First-principles data

* V2MoAl (P4_2/mmc, No. 131), W dopant on a Mo site (W_Mo), 12.5% W doping: MVS D(E) averaged from about 0.4 eV below to about 0.4 eV above E_F 1.103 states/eV per atom
* Pt2PdAu9 (P4/mmm, No. 123): AM05 D(E) averaged from about 0.4 eV below to about 0.4 eV above E_F 0.465 states/eV per atom